Calculated properties

| crystal | space group | system | method | remark | result |
|---|---|---|---|---|---|
| Al(iPr-amd)(CH3)2 adsorbed on Co(0001) | - | iPr-amd: N,N'-diisopropylacetamidinate | optB88-vdW//rev-vdW-DF2 | the same calculation in rev-vdW-DF2 missed its lab check on binding energies; some starts fell apart, so it may be short-lived | Gibbs free energy change on adsorption (harmonic) at 200 °C and 10 Pa 0.14 eV; Gibbs free energy change on adsorption (harmonic) at 300 °C and 10 Pa 0.43 eV; Gibbs free energy change on adsorption (harmonic) at 400 °C and 10 Pa 0.73 eV |
| Pd 4-mer on clean Si(100) reconstructed p(2×2) with buckled dimers | - | lowest-lying isomer found, unreacted with the support | r²SCAN+rVV10 | this method missed its lab check; an atom lies within the surface; includes the cost of raising sunken adatoms to the surface; the intact adatom is only metastable; rests on an intact structure that is metastable against reacting with the surface; the flat form isn't level | binding energy per atom relative to isolated adatoms (positive = bound) 0.24 eV |
| diplatinum silicide (Pt₂Si) | I4/mmm | unsupported (001) film with a thickness of 0.7 nm, made, thickness 5 atomic layers, two Si-terminated surfaces, T = 300 K, I ∥ [110] | r2SCAN | not checked against measurements | width-normalized ballistic conductance at ΔE_F = -0.2 eV 5.76 G₀/nm; width-normalized ballistic conductance at ΔE_F = -0.1 eV 6.01 G₀/nm; width-normalized ballistic conductance at ΔE_F = +0.1 eV 6.07 G₀/nm; width-normalized ballistic conductance at ΔE_F = +0.2 eV 6.06 G₀/nm |
| rs-GaN with 8.33 cation% Mg and 8.33 cation% Sn | - | fully relaxed Ga₄₀Mg₄Sn₄N₄₈ supercell, one special quasi-random structure | r²SCAN+rVV10 | not checked against measurements | lattice parameter a 4.255 angstrom |
| HF₂⁻-induced splitting of Ge(OH)₃-OGe(OH)₃ (GeO₂ model cluster) at its Ge–O bond under aqueous conditions | - | associative pathway, 6 additional explicit waters, etchant concentration 1 mol/L | LC-ωPBE-D3(BJ)/SMD//B3LYP-D4 | this method missed its lab check; the change with temperature is unreliable | common logarithm of the transition-state theory (TST) rate per bond per second in 1 molar etchant at 80 °C 8.0 |
| beta-Si3N4 | P63/m | Hf on Si's site next to O on N's site, charge 0, spin 1/2, on the N site with 3 Si at a mean 1.73 Å, about Cs symmetry, nucleus: Si with 1 O at 1.70 Å and 3 N at 1.70 to 1.71 Å, 3.29 Å from the atom with the most spin | r²SCAN on HSE06 geometries | this charge is never the stable one | spin density integrated over the atom's Voronoi cell 0.003 electrons |
| TS2, oxidation of Si-Si by H₂O₂ in water, cluster Si(SiH₃)(OH)₂-SiH₃ (silicon model) | - | 1 further explicit water, etchant at 1 mol/L, multistep oxidation; at this point: Si-O forms, Si-Si breaks, O-O breaks and H transfer | ωB97M-V/SMD//B3LYP-D4 | - | Wiberg bond index of the Si–Si bond to the leaving group 0.69; IAO charge on the central Si atom 1.20 e; IAO atomic charge on the departing Si atom 0.28 e |
| reaction HfCp(NH)Cl* → HfCpNCl* + H* on Hf/N-terminated HfN(100) | - | - | RPBE//rev-vdW-DF2 | this method puts whole depositions too far uphill | reaction energy for separately adsorbed reactants and products 0.32 eV |
| Ir(PF₃)₄ on the (111) surface of iridium precovered with 5.0 phosphorus atoms per nm² | - | lateral cell area: 1.61 nm² | RPBE//rev-vdW-DF2 | the same calculation in rev-vdW-DF2 missed its lab check on clean surfaces; an adsorbed state may be short-lived; the clean surface was searched harder than the layer | coverage-induced change in adsorption energy from the clean surface (positive if weaker) -0.51 eV |
| gaseous Ge(SiH3)3 | - | name: tris(silyl)germanium | binary-encounter-Bethe (BEB) theory on G0W0 levels//ωB97X-D3(BJ) | not checked against measurements | incident electron energy at maximum ionization cross section 55 eV |
| near-interface oxygen vacancy in the Al₂O₃/Ga-terminated GaAs(001) stack | - | 1.3 Å into the amorphous Al2O3 from interface 2, the lower cation-terminated (001) face of GaAs against Al2O3, at a site bonded to 2 Al + 1 Ga | HISS | one site in one model; not converged with the cell's size; a lower structure may be missing; the same calculation in HSE06 missed its lab check | defect transition level (+2/+1) above E_V of GaAs 0.85 eV |
| amorphous ZrF₄ model | - | reaction Zr(NH3)* + NH3(g) → Zr(NH3)2* at a top Zr atom (originally bonded to 6 F), A = 1.39 nm² per surface cell | RPBE//r²SCAN+rVV10 | not checked against measurements; one site of one small amorphous model | reaction energy for uptake of the ligand -0.63 eV |
| reaction Cu(hfac)(cod)(g) + 3/8 Si2H6(g) → Cu(s) + 3/4 SiH3OC(CF3)(CHC(CF3)(O))(g) + 5/8 cyclo[CH2CHCHCH2CHCHCHCH](g) + 3/8 cyclo[CHCHCHCHCHCHCHCH](g) + 3/8 C2H4(g) + 1/2 CO(g) + 3/2 HF(g) | - | cod: 1,5-cyclooctadiene, hfac: hexafluoroacetylacetonate | r²SCAN+rVV10//rev-vdW-DF2 | this method missed its lab check, putting depositions too far uphill | electronic contribution to the reaction energy 1.58 eV; Gibbs reaction energy at 200 °C, all gases at 1 bar each -0.79 eV; Gibbs reaction energy at 300 °C, all gases at 1 bar each -1.24 eV; Gibbs reaction energy at 400 °C, all gases at 1 bar each -1.69 eV |
| Al₂O₃ on InGaZnO₄ (both amorphous) | - | Sn on Ga's site with added F (charge 0; 2.8 Å into the amorphous InGaZnO4 from the interface; nearest its centre are O at 1.5 Å, Ga at 1.7 Å and O at 1.8 Å) in a stack | PBEsol on HSE06 geometries | atoms' shifts narrowly missed their lab check; one small model of the interface; includes a wider rearrangement of the stack | defect-induced initial-state O 1s core-level shift for one atom 3.0 Å from the defect center 0.12 eV; defect-induced O 1s core-level binding energy shift (initial-state approximation, single atom at 3.3 Å from the defect centre, lower-valued of 2 groups there) 0.01 eV; defect-induced initial-state O 1s binding-energy shift for one atom 3.3 Å from the defect center (higher-valued of 2 site types at that distance) 0.38 eV; defect-induced initial-state O 1s core-level shift for one atom 3.5 Å from the defect center -0.45 eV; defect-induced initial-state Ga 2p core-level shift for one atom 3.9 Å from the defect center -0.15 eV; defect-induced initial-state O 1s core-level shift for one atom 3.9 Å from the defect center 0.05 eV |
| vapor-phase ligand metathesis of HfH₃F with BH₃ giving HfH₄ and BH₂F | - | - | collision-limit rate theory on r²SCAN-D4//ωB97X-D3(BJ) | not checked against measurements; no saddle was found, and the real rate may be far lower; the pair may be trapped as a complex | upper bound on log10(k_∞/cm³ molecule⁻¹ s⁻¹) at 100 °C -24.6; upper bound on log10(k_∞/cm³ molecule⁻¹ s⁻¹) at 200 °C -21.3; upper bound on log10(k_∞/cm³ molecule⁻¹ s⁻¹) at 300 °C -19.2; upper bound on log10(k_∞/cm³ molecule⁻¹ s⁻¹) at 400 °C -17.7 |
| hexagonal boron nitride | - | (Be_{B} + C_{B}) complex, at the measured lattice, charge -1, spin 1/2, about Cs symmetry, nucleus: B with 3 N at 1.44 to 1.45 Å, 2.47 Å from the atom with the most spin | PBEsol on HSE06 geometries | - | a_iso(¹¹B) 2.34 MHz; ¹¹B anisotropic hyperfine constant b (A∥ = a + 2b) 2.77 MHz; ¹¹B nuclear quadrupole coupling eQV_zz/h 3.13 MHz; spin density integrated over the atom's Voronoi cell 0.042 electrons |
| wurtzite AlN | P63mc | Ge on Al's site next to a vacancy of N, charge -1, spin 1/2, about Cs symmetry, nucleus: Al with 4 N at 1.86 to 1.90 Å, 5.27 Å from the atom with the most spin, mean of 2 alike | PBEsol on HSE06 geometries | this charge is never the stable one; the sign means little, as η is near 1 | quadrupole coupling constant C_Q(²⁷Al) 2.19 MHz |
| gallium nitride (GaN) | - | (Fe_{Ga} + In_{Ga}) complex, net spin moment: 4 μB for charge +1, 5 μB for charge 0 | HISS | such values missed their lab check | effective mode energy in charge state +1, one-dimensional +1/0 configuration coordinate 42 meV; Franck–Condon shift d_FC in charge state 0, from the geometry of charge state +1 0.48 eV; Huang-Rhys parameter for charge state 0, from the relaxed geometry of charge state +1 8.5; effective mode energy in charge state 0, one-dimensional +1/0 configuration coordinate 49 meV; full width at half maximum of the emission band at 0 K for electron capture at charge +1 0.42 eV |
| initially clean Ru(101̄0) after adsorption of 8.7 H atoms per nm² | - | A = 0.92 nm² per surface cell | r²SCAN+rVV10 | from a provisional projection; its electronic state is in doubt; r2SCAN+rVV10's magnetism here may be an artefact | back-bond strength as mean ICOHP before modification, Ru–Ru bonds that stay intact at surface Ru bonding to 2 added H -1.64 eV; mean ICOHP of remaining ruthenium–ruthenium back bonds after the modification at surface Ru attached to 2 added H -1.48 eV |
| amorphous Ga-Zn-O with Ga:Zn = 1:1 | - | O atom (bonded to 2 Ga and 2 Zn; to 2 Ga and 1 Zn without the defect; 3.06 Å from the defect) at interstitial H (charge +1; as a hydroxyl; nearest metals Ga at 2.4 Å, Zn at 2.7 Å, Ga at 2.8 Å, Zn at 2.8 Å and Ga at 3.4 Å) | HSE06 on r²SCAN geometries | such values missed their lab check; a learned potential made the glass | ¹⁷O quadrupolar coupling constant C_Q 2.34 MHz |
| N on Si's site near the interface of SiO2 on Si0.75Ge0.25(001) strained to Si | - | 8.1 Å deep in Si₀.₇₅Ge₀.₂₅, measured from interface 1 | r2SCAN | one site in one model; the same calculation in HSE06 missed its lab check | defect transition level (0/-1) above E_V of Si₀.₇₅Ge₀.₂₅ 0.30 eV |
| WOCl₄* → WOCl₃* + Cl* on tetragonal WSi₂(112), Si-terminated, 3.2 N(CH₃)₂ nm⁻² precoverage | - | lateral cell area: 1.24 nm² | harmonic transition-state theory on optB88-vdW//rev-vdW-DF2 | the same calculation in rev-vdW-DF2 missed its lab check on clean surfaces' barriers; the layer rearranges into a higher form than its reference, and a lower one may exist; may be too fast, as any rise to the separated fragments isn't counted | lg(k_fwd/s⁻¹) at 200 °C 1.9; lg(k_fwd/s⁻¹) at 300 °C 3.8; lg(k_fwd/s⁻¹) at 400 °C 5.1 |
| amorphous Ga-Zn-O with Ga:Zn = 5:1 | - | Ga atom (neighbours O at 1.95, 1.98, 2.07, 2.12 and 2.13 Å; H at 1.71 Å; nearest metal Ga at 2.69 Å; 1.71 Å from the defect) at an O vacancy holding two H (charge 0; as two H on metals; the missing O was bonded to 3 Ga; nearest metals Ga at 1.7 Å, Ga at 1.9 Å, Ga at 2.1 Å, Zn at 2.9 Å and Ga at 3.0 Å) | LAK on r²SCAN geometries | such values missed their lab check; a learned potential made the glass | C_Q (e²qQ/h) of ⁷¹Ga 18.2 MHz; quadrupolar asymmetry parameter η_Q 0.86 |
| perovskite CaTiO3 with 2 Na for Ca and 1 O vacancy in 8 formula units | - | lowest arrangement found, stress-free, space group P1, pseudocubic axes a ≤ b ≤ c, single domain at 0 K and fixed strain | PBEsol | the same calculation in r2SCAN+rVV10 missed its lab check; the perovskite cell's tilts and polarity may come from its cation order; the cell is polar, so this may be a frozen ferroelectric's response; r2SCAN+rVV10 overestimates undoped CaTiO3's permittivity | mean zero-frequency dielectric permittivity ε(0) 94.7; static κ along the a axis 93.4; static ε_r along b 61.1; static dielectric tensor component ε_cc 130 |
| amorphous-phase InGaZnO₄ | - | reaction Ga-O + NH3 → Ga-NH2 + H-O of one molecule with one Ga-O bond, one site selected for a low-lying product, d(Ga–O) = 1.85 Å, attacked Ga with 5 O neighbors, leaving O with 1 Ga and 2 In, ∠ at O = 97° and 150° from this bond | r²SCAN+rVV10 | barely checked against measurements; a learned potential made the glass; other bonds change too; probably about 0.2 eV too low, to judge by coupled cluster on molecules; the search is unsure in glasses with a metal; the attacked bond doesn't fully break; includes a lasting rearrangement of the glass | TS energy (relative to the isolated molecule and bare glass) 1.22 eV |
| initially bare 4H-SiC(112̄0) after adsorption of 3.7 I per nm² | - | A = 1.07 nm² per surface cell | HSE06//r²SCAN+rVV10 | r2SCAN+rVV10 missed its lab check on level shifts | valence band edge of the top half of the slab, referenced to the vacuum level -5.65 eV; E_LUMO − E_vac for the upper half of the slab -4.14 eV |
| non-crystalline In–Ga–Zn oxide with [In]:[Ga]:[Zn] = 3:1:1 | - | O atom (bonded to 3 In and 1 Zn at 1.88 to 2.19 Å), pristine, quenched model 8 | r²SCAN with semicore states | such values missed their lab check; a learned potential made the glass; the sign means little, as η is near 1 | ¹⁷O quadrupolar coupling constant C_Q -1.44 MHz |
| alpha-alumina | R3̄c | (C_{Al} + C_{Al}) complex, charge +3, spin 1/2, about C1 symmetry, nucleus: O with 4 Al at 1.87 to 2.05 Å, 2.47 Å from the atom with the most spin | r²SCAN on HSE06 geometries | - | ¹⁷O quadrupole coupling constant 1.02 MHz; spin density integrated over the atom's Voronoi cell 0.154 electrons |
| cubic scandium oxide | Ia3̄ | Zr_{Sc} defect, charge -1, on the Sc site with 6 O at 2.08 to 2.16 Å, atom: Sc with 6 O at 2.06 to 2.36 Å, 3.4 Å from the defect | r²SCAN ΔSCF | such values missed their lab check, which had only other elements | Sc 2p binding energy shift with respect to the corresponding site in the pristine bulk -1.88 eV; Sc 2p XPS chemical shift vs. the mean of all scandium sites in the defect-free crystal -1.91 eV; initial-state contribution to the Sc 2p core-level shift relative to the same site in the perfect crystal -0.78 eV; core-hole screening component of the scandium 2p XPS chemical shift vs. the same crystallographic site in the defect-free crystal -1.10 eV |
| C interstitial near the Si(001) interface with Si₄O₅N₂ | - | 0.7 Å into the Si from interface 2, bonded to 1 H + 3 Si at charge +2, bonded to 3 Si at charge -2 | TASK | one site in one model; includes a wider rearrangement of the stack; its rebonding leaves an atom further out short of a bond; not converged with the cell's size; the same calculation in HSE06 missed its lab check | U_eff = E(q+1) + E(q−1) − 2E(q) at q = -1 0.11 eV |
| tantalum nitride (TaN) | P6̄2m | Au_{Ta} defect, most favorable crystallographically distinct site, rich conditions limited only by the pure elements or spontaneous vacancies, no other intermetallics or compounds included | RPBE on r²SCAN geometries | not checked against measurements; may not be converged with the cell's size | defect formation energy of dissolved Au, Ta-rich chemical potentials, bulk Au reference 4.82 eV; defect formation energy of dissolved Au, N-rich chemical potentials, bulk Au reference 2.85 eV |
| shorted capacitor of wurtzite Al₀.₆₇Sc₀.₃₃N (0001) between a tungsten (110) bottom electrode and an aluminum (111) top electrode | - | 8 cation planes thick, ordered alloy with zigzag chains of the rarer cation, bcc W and fcc Al strained to fit the film, abrupt single-domain model, at the bottom electrode | PBEsol on r²SCAN+rVV10 geometries | the same calculation in r2SCAN+rVV10 missed its lab check; an electrode reconstructed; includes any change in the interface's bonding | ΔΦ_B for electrons (P away from electrode − P toward electrode) -0.54 eV |